formula & symmetry & case & theory & result \\
\hline
Ra$_6$ThO$_8$ & No. 225 & temperature: 300 & Boltzmann equation in r2SCAN & mean width of the phonons, as a share of their frequency, in r2SCAN at 300 K 8.4 % \\
pyrite-type PdF$_2$ & - & temperature: 300 & Boltzmann equation in r2SCAN & mean width of the phonons, as a share of their frequency, in r2SCAN at 300 K 1.2 % \\
K$_3$NaGa$_4$O$_8$ & No. 29 & temperature: 300 & Boltzmann equation in r2SCAN & mean width of the phonons, as a share of their frequency, in r2SCAN at 300 K 5.7 % \\
TlAlSi$_2$O$_6$ & No. 88 & temperature: 300 & Boltzmann equation in r2SCAN & mean width of the phonons, as a share of their frequency, in r2SCAN at 300 K 8.3 % \\
KTlAl$_2$O$_4$ & No. 61 & temperature: 300 & Boltzmann equation in r2SCAN & mean width of the phonons, as a share of their frequency, in r2SCAN at 300 K 6.9 %; share of the lattice thermal conductivity that is tunnelling between modes in r2SCAN at 300 K 62 % \\
Cs3AsTe3 & P213 & temperature: 300 & Boltzmann equation in r2SCAN & mean width of the phonons, as a share of their frequency, in r2SCAN at 300 K 13.4 % \\
Tl2Ag2Mo9Se11 & C2/c & temperature: 300 & Boltzmann equation in r2SCAN & mean width of the phonons, as a share of their frequency, in r2SCAN at 300 K 5.2 %; share of the lattice thermal conductivity that is tunnelling between modes in r2SCAN at 300 K 57 % \\
NaTlAl$_2$(CN$_2$)$_4$ & No. 18 & temperature: 300 & Boltzmann equation in r2SCAN & mean width of the phonons, as a share of their frequency, in r2SCAN at 300 K 3.2 %; share of the lattice thermal conductivity that is tunnelling between modes in r2SCAN at 300 K 56 % \\
CsMoF$_4$ & No. 14 & temperature: 300 & Boltzmann equation in r2SCAN & mean width of the phonons, as a share of their frequency, in r2SCAN at 300 K 4.4 %; share of the lattice thermal conductivity that is tunnelling between modes in r2SCAN at 300 K 39 % \\
HgMn$_2$S$_3$ & No. 156 & temperature: 300 & Boltzmann equation in r2SCAN & mean width of the phonons, as a share of their frequency, in r2SCAN at 300 K 5.1 %; share of the lattice thermal conductivity that is tunnelling between modes at 300 K by the Boltzmann equation in r2SCAN 8.55 % \\
CsMgH$_3$ & No. 194 & temperature: 300 & Boltzmann equation in r2SCAN & mean width of the phonons, as a share of their frequency, in r2SCAN at 300 K 2.5 %; share of the lattice thermal conductivity that is tunnelling between modes at 300 K by the Boltzmann equation in r2SCAN 1.00 % \\
ZnTcO$_3$ & No. 29 & temperature: 300 & Boltzmann equation in r2SCAN & mean width of the phonons, as a share of their frequency, in r2SCAN at 300 K 3.2 %; share of the lattice thermal conductivity that is tunnelling between modes at 300 K by the Boltzmann equation in r2SCAN 21.70 % \\